Computed values

Mo₂Ta₂CN₃ [Pm]; DFT (PBEsol); intrinsic resistivity at 300 K 24 μΩ cm
YTe [P4/nmm]; DFT (r2SCAN); intrinsic resistivity at 300 K 51 μΩ cm
Ta3VN2 [P3m1]; DFT (r2SCAN); intrinsic resistivity at 300 K 25 μΩ cm
PdCuSb2 [P-3m1], on the lattice of PdAuSb2; DFT (r2SCAN); intrinsic resistivity at 300 K 21 μΩ cm
ScHfSnN [P-3m1]; DFT (PBEsol); intrinsic resistivity at 300 K 17 μΩ cm
AlCoTi [I4mm], uniaxial strain ε = -0.5% along [001]; DFT (PBEsol); intrinsic resistivity at 300 K 40 μΩ cm
CuZnBa [P6̄m2], fixed BaAuCu cell; DFT (PBEsol); intrinsic resistivity at 300 K 22 μΩ cm
Nb₂Ta₃ [I4/mmm]; DFT (PBEsol); intrinsic resistivity at 300 K 16 μΩ cm